{"compound": "PbTe", "space_group": "P63/mmc", "method": "HSE", "calculated minimum vertical gap between the valence and conduction bands [eV]": 0.46, "measured": "PbTe (rocksalt, Fm-3m): smallest direct gap 0.32 eV (300 K, direct)"}
{"compound": "YAl3C3", "space_group": "P63/mmc", "method": "HSE", "calculated minimum vertical gap between the valence and conduction bands [eV]": 1.71}
{"compound": "CdBrF", "space_group": "R-3m", "method": "HSE", "calculated minimum vertical gap between the valence and conduction bands [eV]": 3.72}
{"compound": "Lu3In3SiF22", "space_group": "Fm-3m", "method": "HSE", "calculated minimum vertical gap between the valence and conduction bands [eV]": 7.53}